Computed values

Q: What does r2SCAN+rVV10 give for MoO2Cl2 adsorbed on a full inhibitor layer of diethyl sulfide (bound by Et2S → C2H5S* + C2H5*; 2.2 per nm²), less one molecule per cell, on clean (100)-oriented TiN surface (1.78 nm² cell)?
A: The nearest-neighbor distance from the molecule's Mo to inhibitor S is 2.42 Å, the shortest O–Ti distance between the molecule and the surface (O in the molecule, Ti in the surface) is 1.88 Å, the height of the precursor Mo atom above the topmost heavy atom of the undisturbed layer is -1.0 Å and the total Bader charge of the adsorbed molecule is -1.23 e.

Task: estimate the PBEsol ΔSCF on r2SCAN+rVV10 geometries result for a Ga atom (in C2H6Ga; bonded to 2 C, and to 2 Si and 2 Ti of the surface) of reacted GaMe3 (split into C2H6Ga (on Si and Ti) and CH3 (on Si and Ti)) on clean C54-TiSi2(001) (coverage 0.64 per nm²) (remark: not checked against measurements; the thin slab distorts; the surface is metastable, as it has a lower form; other products may be lower).
Answer: core-level Ga 2p3/2 binding-energy shift (relative to Ga bonded to 3 C in gaseous GaMe3, after adding the adsorbate-free surface's work function) -2.59 eV

Task: estimate the PBEsol + transition-state theory with r2SCAN vibrations result for the Al adatom on a D0_22-structured Al3Nb(110) slab terminated by Al atoms (ideal cut, lowest-energy termination) (remark: the same calculation in r2SCAN missed its lab check on pure metals' adatoms).
Answer: log10 of the defect diffusion coefficient along [-110] in cm²/s at 300 °C -8.7, log10 of the surface-layer thickness–diffusivity product for mass transport (δD, cm^3 s^-1), 100 °C, along [-110], at exact stoichiometry -28.1, log10 of the surface-layer thickness–diffusivity product for mass transport (δD, cm^3 s^-1), 300 °C, along [-110], at exact stoichiometry -21.2 and log10 of the surface-layer thickness–diffusivity product for mass transport (δD, cm^3 s^-1), 400 °C, along [-110], at exact stoichiometry -19.3

Q: What does HSE06 on r2SCAN geometries give for a Zn atom (bonded to 4 O at 1.92 to 2.04 Å) in amorphous InGaZnO4 of low density (4.75 g/cm³) (defect-free, quenched sample 7) (remark: such values missed their lab check; a learned potential made the glass)?
A: The ⁶⁷Zn C_Q is -16.5 MHz.

Task: estimate the optB88-vdW//r2SCAN+rVV10 result for the reaction [C2H2N3]* + Mo(CO)6 → [C2H2N3]Mo(CO)5* + CO at a full inhibitor layer of 1,2,4-triazole (bound by triazole + OH* → C2H2N3* + H2O; 3.4 per nm²) on a-SiO2 with a surface OH coverage of 4.1 per nm² (1.45 nm² cell) (remark: not checked against measurements; one patch of a glass that a learned potential made; the slab has a lower form).
Answer: reaction energy with the products still adsorbed, referenced to the separated reactants -0.17 eV and overall reaction energy, separated reactants to separated products 0.08 eV

Task: estimate the DD-RSH-CAM result for P on O's site in cubic Y2O3 (Ia-3) (remark: a further charge may be stable; this method missed its lab check).
Answer: highest thermodynamically stable charge state 5 e and lowest value of q among the stable charge states -1 e

Task: estimate the r²SCAN result for Zn at the coincidence-site-lattice interface Ru(0001)/β-Si3N4(0001) (one solute atom per 1.58 nm², matched at 25:3 surface cells, rotated by 30°, Si3N4 strained by 2.6% and 2.6%) (remark: not checked against measurements; an idealized interface, with no sites tried inside the Si3N4; includes a transfer of charge that parted faces wouldn't have).
Answer: fracture-surface segregation energy of a solute from a substitutional site in bulk Ru to the Si3N4 fracture surface, negative if bound -0.70 eV

Q: What does r2SCAN+rVV10 give for a surface O atom (bonded to 3 Zr; 1.2 Å below the surface's top heavy atom; one of 9 alike) of hydroxylated m-ZrO2(-111) slab with 4.5 bridge-bonded OH per nm² of surface?
A: The shortest O–Zr bond is 2.08 Å and the maximum O–Zr bond length is 2.27 Å.

Task: estimate the B3LYP-D4/C-PCM result for the second transition state in the aqueous cleavage of the Si-O bond of Si(CH3)(OCH3)(CH2OC(O)(C(CH3)(=CH2)))-OCH3 by OH⁻ (3 further explicit waters, etchant at 1 mol/L, associative path; at this point: Si-O breaks).
Answer: d(Si–O) for the bond to the leaving group 2.450 Å and imaginary frequency magnitude 82 1/cm

Q: What does harmonic transition-state theory on RPBE//rev-vdW-DF2 give for the reaction Ru(tmm)(CO)2* → Ru(tmm)(CO)* + CO* on Ru/Si-terminated CsCl-type RuSi(110) (tmm: trimethylenemethane)?
A: The log10(kf/s⁻¹) at 200 °C is 9.1, the log10(kf/s⁻¹) at 300 °C is 9.8, the log10(kf/s⁻¹) at 400 °C is 10.2 and the log10(k_rev/s⁻¹) at 300 °C, per site at unit coverages is 5.9.

Q: What does ωB97M-V with measured sublimation enthalpies give for the reaction Ru(C6H6)(tmm)(g) + 2 CH3OH(g) → Ru(s) + 5 C2H4(g) + 2 CO(g) (tmm: trimethylenemethane) (remark: this method missed its lab check)?
A: The ΔrH(298 K) is 1.16 eV.

Q: What does r2SCAN with semicore states give for an O atom (bonded to 3 Zn at 1.88 to 1.99 Å) in amorphous In-Ga-Zn oxide (In:Ga:Zn = 1:1:4) (defect-free, quenched sample 4) (remark: such values missed their lab check; a learned potential made the glass)?
A: The C_Q (e²qQ/h) of ¹⁷O is 4.16 MHz.

Q: What does transition-state theory on r2SCAN+rVV10 give for the reaction Mo(CO)5* + H2 → Mo(CO)5(H2) (which leaves the surface) on β-Si3N4(0001) with 6.0 OH and 6.0 NH per nm², carrying the product of Mo(CO)6 → Mo(CO)5* + CO (1.50 nm² cell, gas at 10 Pa) (remark: not checked against measurements; the saddle may be that of another motion; the slab has a lower form)?
A: The log10 of the site-normalised net rate (s⁻¹) at 150 °C, parallel reactions not considered is -2.8, the log10 of the site-normalised net rate (s⁻¹) at 250 °C, parallel reactions not considered is -1.4, the log10 of the site-normalised net rate (s⁻¹) at 350 °C, parallel reactions not considered is -0.4 and the log10 of the site-normalised net rate (s⁻¹) at 450 °C, parallel reactions not considered is 0.3.

Q: What does HSE06 ΔSCF give for a Ga atom (bonded to 1 H at 1.54 Å and 3 O at 1.81 to 1.87 Å; bonded to the added H; 2.8 Å into the amorphous SiO2 from the interface at the N face (000-1) of GaN) at interstitial H (charge -1; 4.0 Å into the amorphous SiO2 from the interface at the N face (000-1) of GaN) in a stack of SiO2 on polar-face GaN (remark: atoms' shifts narrowly missed their lab check; one small model of the interface; atoms move off their sites)?
A: The Ga 2p core-level shift relative to the same atom in the defect-free structure is -1.06 eV.

Task: estimate the B2GP-PLYP-D3(BJ)//ωB97X-D3(BJ) result for the gas-phase ion-pair formation e⁻ + AlMe(O2CH) → AlMe⁺ + O2CH⁻ + e⁻ (remark: not checked against measurements).
Answer: thermochemical threshold at 0 K 8.42 eV

Q: What does HSE06 on r2SCAN geometries give for an O atom (bonded to 3 Ga; 3.75 Å from the defect) at an O vacancy holding two H (charge 0; as two H on metals; the missing O was bonded to 3 Ga; nearest metals Ga at 1.6 Å, Ga at 1.8 Å, Ga at 2.7 Å, Ga at 2.8 Å and Ga at 3.4 Å) in amorphous Ga2O3 (remark: such values missed their lab check; a learned potential made the glass)?
A: The C_Q (e²qQ/h) of ¹⁷O is 6.10 MHz.